First-principles data

At the PBEsol+D3(BJ) level, hexagonal close-packed Na shows an average DOS within approximately ±0.2 eV of the Fermi level of 0.442 states/eV per atom and a Fermi velocity averaged over the Fermi surface of 10.77 10⁵ m/s.